First-principles data

KCdIrH6 [F-43m, #216]
functional: PET-MAD-S 1.6 (machine-learned potential)
remark: without LO-TO splitting
highest zone-center phonon: 2029 cm⁻¹

2H-tungsten ditelluride, -1.6% uniaxial strain along [0001]
functional: r²SCAN+rVV10
lowest optical phonon at the zone centre (negative if imaginary): 24.26 cm⁻¹